Calculated properties

OsO4 + NH3 → OsO3(NH2)(OH) (addition, gas phase)
functional: transition-state theory with Eckart tunneling on CCSD(T)//ωB97X-D3(BJ)
remark: not checked against measurements; may be far slower at low pressure; its basis overbinds saddles with such heavy atoms, so the barrier is probably too low
log10 rate constant (cm3 molecule-1 s-1, 100 °C, high-P limit): -29.9
log10 rate constant (cm3 molecule-1 s-1, 200 °C, high-P limit): -26.4
log10 rate constant (cm3 molecule-1 s-1, 300 °C, high-P limit): -24.0
log10 rate constant (cm3 molecule-1 s-1, 400 °C, high-P limit): -22.3

gas-phase CH3OH activation by PtCl2(CO) through oxidative addition to yield PtH(CH3O)Cl2(CO)
functional: transition-state theory with Eckart tunneling on PW6B95-D3(BJ)//ωB97X-D3(BJ)
remark: the same calculation in ωB97M-V missed its lab check on rates; may be far slower at low pressure; the pair may be trapped as a complex
log10 rate constant (cm3 molecule-1 s-1, 100 °C, high-P limit): -25.4
log10 rate constant (cm3 molecule-1 s-1, 200 °C, high-P limit): -23.1
log10 rate constant (cm3 molecule-1 s-1, 300 °C, high-P limit): -21.5
log10 rate constant (cm3 molecule-1 s-1, 400 °C, high-P limit): -20.4

the gas-phase reaction HfCpCl3 + Si(NH2)4 → Hf(NH2)Cl3 + Si(NH2)3(cyclo[CHCHCHCHCH]), second reactant: a molecular model of an amino group; surface modeled: silicon nitride
functional: transition-state theory with Eckart tunneling on r2SCAN-D4//ωB97X-D3(BJ)
remark: not checked against measurements; another of the model's groups binds in the highest saddle, which may lie too low
log10 rate constant (cm3 molecule-1 s-1, 100 °C, high-P limit): -28.8
log10 rate constant (cm3 molecule-1 s-1, 200 °C, high-P limit): -26.3
log10 rate constant (cm3 molecule-1 s-1, 300 °C, high-P limit): -24.7
log10 rate constant (cm3 molecule-1 s-1, 400 °C, high-P limit): -23.5

gas-phase abstraction reaction of H atoms with TiCl4 to give TiCl3 and HCl
functional: transition-state theory with Eckart tunneling on CCSD(T)//ωB97X-D3(BJ)
remark: not checked against measurements; its basis overbinds saddles with such heavy atoms, so the barrier is probably too low
log10 rate constant (cm3 molecule-1 s-1, 100 °C, high-P limit): -14.0
log10 rate constant (cm3 molecule-1 s-1, 200 °C, high-P limit): -13.2
log10 rate constant (cm3 molecule-1 s-1, 300 °C, high-P limit): -12.5
log10 rate constant (cm3 molecule-1 s-1, 400 °C, high-P limit): -12.1